DFT results

- Pca2_1-phase HfO₂(101), polar axis c, bare, lowest termination found, mean of both sides, with O²⁻ added on the polarization's positive face and O²⁻ taken off on its negative one: r2SCAN+rVV10 (remark: not checked against measurements) surface energy 2.17 J/m²
- the (010) surface of non-polar orthorhombic (Pbcn) ZrO2, with water at a chemical potential of -1.5 eV from a free molecule's energy at 0 K, lowest termination found: r2SCAN+rVV10 (remark: not checked against measurements; the Pbcn crystal isn't quite a minimum) surface energy 2.83 J/m², water coverage 0 H2O per nm²